aqueous-phase [In(C₆H₄NO₂)(H₂O)₄]2+, octahedral, singlet, ligand bound by 1 carboxyl O and 1 ring N; ligand, in any protonation state: picolinate; B3LYP-D4/C-PCM with no outer waters; bond length from In to the ligand's carboxyl O: 2.148 Å; bond length from In to the ligand's ring N: 2.213 Å; shortest bond length from In to water: 2.204 Å; longest bond length from In to water: 2.236 Å